First-principles data

Task: estimate the rVV10 result for WVSe2Te2 [P-6m2].
Answer: lattice constant a 3.478 Å and lattice constant c 13.64 Å

Task: estimate the PBE+D3 result for the (100) surface of rutile GeO2 [P42/mnm] (11.1 Å film).
Answer: ionization energy 8.34 eV